Calculated properties

O0.7143Nb0.2857 glass | r2SCAN+rVV10 (remark: a learned potential made the glass) | density 4.32 g/cm³
Ga9Ge18Se60Si13 glass | a learned potential | density 4.050 g/cm³ | number density 34.653 atoms/nm³ | mean coordination 2.883
S67Si33 glass | r2SCAN+rVV10 (remark: a learned potential made the glass) | density 1.765 g/cm³ | Young's modulus 11.112 GPa | mean coordination 2.660 | mean bond length 2.138 Å | formation energy -0.600 eV/atom
In0.65Si0.23Ga0.12O1.615 glass | r2SCAN+rVV10 (remark: a learned potential made the glass) | density 5.625 g/cm³ | Young's modulus 94.307 GPa | mean coordination of the cations 5.081 | mean bond length 2.027 Å | formation energy -2.108 eV/atom
amorphous Ti61W18Co15Mo6 | DFT (r2SCAN) (remark: a learned potential made the glass) | density 8.113 g/cm³ | mean coordination 12.56 | mean bond length 2.831 Å | formation energy 0.067 eV/atom
amorphous Zr47Al31Hf11Y11 oxynitride with 45% N | r2SCAN+rVV10 (remark: a learned potential made the glass) | density 5.49 g/cm³
amorphous Sb57Te28Se15 | r2SCAN+rVV10 (remark: a learned potential made the glass) | density 5.855 g/cm³ | Young's modulus 24.995 GPa | mean coordination 2.720 | mean bond length 2.844 Å | formation energy -0.002 eV/atom
glassy B8Co84Ta4Zr4 | DFT (r2SCAN) (remark: a learned potential made the glass) | density 9.10 g/cm³
glassy B16Fe38Ni46 | DFT (r2SCAN) (remark: a learned potential made the glass; some cells are partly ordered) | density 7.99 g/cm³
amorphous Zn48Al26In19Sn7 oxide | r2SCAN+rVV10 (remark: a learned potential made the glass) | density 5.275 g/cm³ | Young's modulus 105.156 GPa | mean coordination of the cations 4.585 | mean bond length 1.978 Å | formation energy -2.079 eV/atom
Al0.69Si0.2Y0.11O1.6 glass | a learned potential | density 3.084 g/cm³ | number density 81.027 atoms/nm³ | mean coordination of the cations 4.552
Ge25S29Se46 glass | r2SCAN+rVV10 (remark: a learned potential made the glass) | density 3.543 g/cm³ | Young's modulus 13.470 GPa | mean coordination 2.500 | mean bond length 2.309 Å | formation energy -0.159 eV/atom
amorphous Ge8In5Se87 | r2SCAN+rVV10 (remark: a learned potential made the glass) | density 4.35 g/cm³
amorphous Ge35Sn15Te35Se15 | r2SCAN+rVV10 (remark: a learned potential made the glass) | density 5.56 g/cm³
Si0.52B0.36P0.12O1.88 glass | r2SCAN+rVV10 (remark: a learned potential made the glass) | density 2.205 g/cm³ | Young's modulus 48.707 GPa | mean coordination of the cations 3.683 | mean bond length 1.533 Å | formation energy -2.727 eV/atom
amorphous Sn73Ga18Ge9 oxide | r2SCAN+rVV10 (remark: a learned potential made the glass) | density 6.231 g/cm³ | Young's modulus 114.158 GPa | mean coordination of the cations 5.591 | mean bond length 2.025 Å | formation energy -1.756 eV/atom